With HSE03, we obtain for a two-dimensional (2D) nanosheet of MoSe3Te3W2 (remark: doubtful) an electron affinity of 3.6 eV.
With PBE, we obtain for aluminum-site tin in silver aluminum telluride (AgAlTe2) (I-42d) (10% Sn substitution) (remark: doubtful: the moment doesn't fit the electron count, so bands are partly filled on this k-mesh) a net spin moment of the cell of 0.749 μB and a largest spin moment on one atom of 0.099 μB.
With optB88-vdW, we obtain for tellurium-site chlorine (site 3 of 3) in ordered Sb2S1.5Te1.5 (P1) (1/9 substitution) (remark: doubtful: it includes the strain energy of another functional's geometry) a substitution energy of -0.7 eV.
Calculations on molybdenum ruthenium nitride (MoRuN2) (Pnnm) with PET-MAD-S 1.6 (machine-learned potential) yield a bulk modulus of 291 GPa.